Calculated properties

At the r2SCAN level, Mg4Pt5ZnGe5 [I-4] (anion: Ge) shows an energy of hydrolysis to GeH4 of -2.19 eV per H₂O.